Within r²SCAN, CaPtAl [Pnma] is found to have a density of 7.29 g/cc, a decomposition energy (negative if stable) of -17 meV atom⁻¹, a cohesive energy of 4.82 eV/atom and an electronic DOS g(E_F) of 0.42 per eV per atom.